At the ωB97X-D3(BJ) level, gaseous SbCl3(OMe2) (name: trichloro(dimethyl ether)antimony) shows a zero-point vibrational energy (ZPVE) of 2.328 eV. According to ωB97X-D3(BJ), gaseous NbCl5(OMe2)⁻ (doublet, anion of: pentachloro(dimethyl ether)niobium) has a zero-point vibrational energy (ZPVE) of 2.416 eV. At the ωB97X-D3(BJ) level, gaseous Cu(nacnac)(CNMe)⁺ (doublet, cation of: (N,N'-dimethyl-2,4-pentanediiminato)(methyl isocyanide)copper) shows a zero-point vibrational energy (ZPVE) of 6.575 eV. At the ωB97X-D3(BJ) level, gaseous SbH(tBu)2⁺ (doublet, cation of: bis(tert-butyl)hydridoantimony) shows a zero-point vibrational energy (ZPVE) of 6.831 eV. According to ωB97X-D3(BJ), gaseous CoCp(CO)(NMe3) (name: carbonyl(cyclopentadienyl)(trimethylamine)cobalt) (remark: a ground state's spin is unsure) has a zero-point vibrational energy (ZPVE) of 5.856 eV. At the ωB97X-D3(BJ) level, gaseous W(CO)4(NMe3)⁻ (doublet, anion of: tetracarbonyl(trimethylamine)tungsten) shows a zero-point vibrational energy (ZPVE) of 4.241 eV. According to ωB97X-D3(BJ), gaseous ScH(NMe2)2 (name: bis(dimethylamido)hydridoscandium) has a zero-point vibrational energy (ZPVE) of 4.587 eV.